The etch step (*O)Si(OH)3 + H2O(g) + H2O(g) → *OH + H2O(g) + Si(OH)4(g) (H2O breaking the last Si-O back bond, with a second H2O as the proton's relay; once the site has reacted with 2 H2O) on α-quartz SiO2(10-10) at 7.6 vicinal silanol groups/nm² (1.31 nm² surface cell) was studied in r²SCAN+rVV10 (remark: not checked against measurements), where its simultaneous adsorption energy of both reactant molecules (below zero when bound) equals -1.42 eV and its net energy change from separated reactants to separated products at the best site located equals 0.79 eV.